Calculated properties

Crystal & Case & Functional & Remark & Distance from Si to its nearest bonded N neighbour [Å] & Longest Si–N bond length [Å] & Si–C bond length to the adsorbate [Å] \\
\hline
bare β-Si3N4(0001) & surface Si atom (bonded to 3 N, and to C of the adsorbate; 0.3 Å below the adsorbate-free surface's top heavy atom) beside intact adsorbed hexafluoroacetylacetone (enol), coverage 0.67 per nm² & r2SCAN+rVV10 & the surface is metastable, as it has a lower form; at best metastable, as a reacted form is lower & 1.70 & 1.76 & 1.89 \\